Calculations on a Ga atom (neighbours O at 1.94, 1.95, 2.00 and 2.00 Å; H at 1.69 Å; nearest metal Zn at 2.91 Å; 1.69 Å from the defect) at an O vacancy holding two H (charge +2; as one H on metal and a hydroxyl; the missing O was bonded to 2 Ga and 1 Zn; nearest metals Ga at 1.9 Å, Ga at 1.9 Å, Zn at 2.6 Å, In at 3.6 Å and Ga at 3.8 Å) in low-density a-InGaZnO4 (ρ = 5.24 g/cm³) with r2SCAN meta-GGA (remark: not checked against measurements; a learned potential made the glass; without the cell's charged background, about 0.2 eV higher per unit of positive charge; with the core hole its sign may differ) yield an initial-state Ga 1s core-level binding energy shift relative to the Ga average in the defect-free film of 0.70 eV and a defect-induced initial-state shift in the Ga 1s binding energy of the same atom of 0.25 eV.